Computed values

crystal, symmetry, functional, D_calc [g/cm3]
ZnMn3O2Cl4, C2, r²SCAN+U+rVV10, 3.80